Simulation summary

LDA predicts that GaB4As3PSb in P1, #1 (remark: doubtful: it includes the strain energy of another functional's geometry) has an alloy formation enthalpy from the I-4 parent compounds GaB4P4Sb and GaB4As4Sb of 1.435 meV atom⁻¹.